- Na4Ag2AsP (Amm2, orthorhombic), absolute temperature 300 K: DFT (r2SCAN) 50% quantile of the κL-weighted phonon frequency distribution 42 cm^-1, 90% quantile of the κL-weighted phonon frequency distribution 121 cm^-1
- In3GaP4 (P-43m): DFT (r2SCAN) (remark: signs depend on the cell's orientation) piezoelectric matrix element d14 (strain-charge form) -0.7 pC/N
- LuBiO3 (Pnma, orthorhombic), absolute temperature 300 K: DFT (r2SCAN) third-order anharmonic force in classically sampled thermal configurations as a percent of the harmonic force 17, 4ph percentage of the scattering rate of heat-carrying modes 9, percentage of lattice thermal conductivity from wave-like tunnelling 7
- Ba3GeS5 (Pnma), at 300 K: r²SCAN+rVV10 κL ∥ a (within one 100 nm grain) 0.64 W/(m K), lattice thermal conductivity along the b axis within a single 100 nm grain 0.75 W/(m K), intragrain lattice thermal conductivity along c for a grain size of 100 nm 0.75 W/(m K)
- lithium hexafluorostannate (Li2SnF6) (P4_2/mnm, tetragonal), conduction electrons: r²SCAN + SOC Seebeck coefficient S at T = 900 K and doping concentration 1e+18 cm⁻³ -607 μV K⁻¹, Seebeck coefficient S at T = 900 K and doping concentration 1e+19 cm⁻³ -410 μV K⁻¹, Seebeck coefficient S at T = 900 K and doping concentration 1e+20 cm⁻³ -219 μV K⁻¹, Seebeck coefficient S at T = 900 K and doping concentration 1e+21 cm⁻³ -68 μV K⁻¹
- K3GdBr6 (C2, monoclinic): r²SCAN+rVV10 (remark: without LO-TO splitting) highest optical phonon frequency at Γ 164 cm^-1
- Cu2MgSiTe3S (Cm, monoclinic): r²SCAN+rVV10 V/N 24.9 Å^3/atom
- Li4RuTcO6 (C2, monoclinic): DFT (r2SCAN) first moment of the normalized lithium partial phonon density of states 348 cm^-1, first moment of the normalized ruthenium partial phonon density of states 249 cm^-1, first moment of the normalized technetium partial phonon density of states 249 cm^-1, first moment of the normalized oxygen partial phonon density of states 443 cm^-1